DFT results

Q: What does PBEsol ΔSCF on r2SCAN+rVV10 geometries give for a surface Al atom (bonded to 3 N, and to Si of the adsorbate; 0.1 Å above the adsorbate-free surface's top heavy atom) beside the adsorbed product of the step Si2Cl6 → SiCl3* + SiCl3* (SiCl3 = trichlorosilyl) on bare AlN(10-10) (coverage 1.08 per nm²) (remark: its lab check passed, but had no case like this; the product may have lower forms)?
A: The Al 2p3/2 chemical shift referenced to the substrate's own Al 2p3/2 line is 1.20 eV.